When an O atom (bonded to 1 In, 1 Ga and 1 Zn; 3.00 Å from the defect) at interstitial H (charge +1; as a hydroxyl; nearest metals In at 2.5 Å, Zn at 2.5 Å, Zn at 2.7 Å, Zn at 2.7 Å and In at 2.7 Å) in amorphous InGaZnO4 (cooled at 270 K/ps) is calculated with r²SCAN (remark: not checked against measurements; a learned potential made the glass; without the cell's charged background, about 0.2 eV higher per unit of positive charge; with the core hole its sign may differ), the initial-state O 1s binding-energy shift (relative to its element's mean in the defect-free film) is 0.00 eV and the initial-state O 1s binding-energy shift (relative to the same atom without the defect) is 0.06 eV.